Simulation summary

Formula	Space group	Functional	Remark	d ln μ/d ln V of the magnetic moment μ	Bulk modulus [GPa]
Cr2Ni5Rh2	C2/m	DFT-r2SCAN	-	2.45	199
Ba2LaCu2VO8	P4/mmm	DFT-r2SCAN	-	0.60	131
TiNbAuAl	Pmmm	DFT-r2SCAN	-	4.22	151
Ti5TaC4	C2/m	DFT-r2SCAN	-	0.08	196
Pr2B5	C2/c	DFT-r2SCAN	4f moments left out	2.37	115
CuMg6CoO8	P4/mmm	r2SCAN+U	-	0.13	174
In2Ir2O7	Fd-3m	DFT-r2SCAN	-	0.04	217
MnCo3As4	P2/m	DFT-r2SCAN	-	2.05	109
FeNi2	Immm	DFT-r2SCAN	-	0.55	202
Ti5Mn2Ga	I4/mmm	DFT-r2SCAN	-	5.19	123
Hf2CrAl3	R-3m	DFT-r2SCAN	-	1.00	123
Sr6Ga2N	P21/c	DFT-r2SCAN	-	0.18	19.6
Ag4OF2	C2/m	DFT-r2SCAN	-	-0.47	79.4
SrCa2GaN	P4/mmm	r2SCAN+rVV10	-	-0.20	50.3
Mn2Pd4GaSn	R-3m	DFT-r2SCAN	-	0.26	145
Zr3Co2Cu3	P-62m	DFT-r2SCAN	-	4.67	130